DFT results

RbKPtI₆ (space group #216), under uniaxial strain of +1.5% in the [111] direction by HSE06@PBE -> computed smallest valence-to-conduction band gap at the same k-point 1.001 eV
zinc-blende aluminium phosphide by AM05 -> atomic volume 21 Å^3/atom
GeSiO₄ (space group #113), -1% equibiaxial strain in (001) by DFT (PBEsol) -> computed smallest valence-to-conduction band gap at the same k-point 3.088 eV
YSc₄In₃N₈ (space group #6), -1% equibiaxial strain in (001) by MACE-MPA-0 (machine-learned potential) -> strain energy per atom 3.039 meV per atom, avg. in-plane stress (+ = tension) -3.976 GPa
rock-salt HfN (space group Fm-3m) by PW91 -> density of states within about 0.2 eV of the Fermi energy 0.311 states/eV per atom, Fermi-surface average of vF 10.71 10⁵ m/s
Co₂NBr (space group #156) by PET-OMat-S (machine-learned potential) -> atomic volume 14 Å^3/atom
Hf₄PdCd (space group #12), under uniaxial strain of -2% in the [010] direction by DFT (PBE) -> maximum distance from Cd to its first-shell neighbors 3.249 Å, average Poisson strain 0.672 %
D0a NbNi₃, -3% (001) biaxial strain, out-of-plane dimension fixed by DFT (PBEsol) -> density of states within about 0.2 eV of the Fermi energy 0.620 states/eV per atom
LaLuAl₂O₆ (space group #121) by DFT (r2SCAN) -> hole effective mass mh* harmonically averaged over directions 1.143 mₑ
PbSnSTe (space group #160), -1.2% equibiaxial strain in (0001) by PET-OMat-S (machine-learned potential) -> strain energy per atom 1.518 meV per atom, avg. in-plane stress (+ = tension) -0.660 GPa
GeSn₂S₃Se₃, 2D sheet by DFT (LDA) (remark: doubtful) -> valence band maximum below the vacuum level 6.3 eV
hexagonal boron nitride, -3% (0001) biaxial strain, out-of-plane dimension fixed by GW (G₀W₀@PBE) -> computed energy gap 5.5 eV [expt.: unstrained BN (hexagonal, P63/mmc): band gap 6.4 eV (approximate)]